1. Ta2N [P-31m]: rev-vdW-DF2 electronic density of states near the Fermi level (within about 0.4 eV) 0.384 states/eV per atom
2. monoclinic Cd₂ZnSSe₂ [Pm, #6], neutral zinc-site vacancy (next to 2 S and 2 Se), 48-atom host supercell, chemical potentials taken from the elemental phases: PBEsol ΔEf 3.2 eV
3. tetragonal Ba₂Nb₅O₉ [P4/mmm, #123], barium-site lutetium, 1 in every 4 substituted: r2SCAN energy of substitution 2.3 eV
4. monoclinic Mg₄Pd₅Au₄ [C2/m, #12], gold-site mercury (site 1 of 2), doped with 12.5% mercury: TM electronic density of states near the Fermi level (within about 0.4 eV) 0.352 states/eV per atom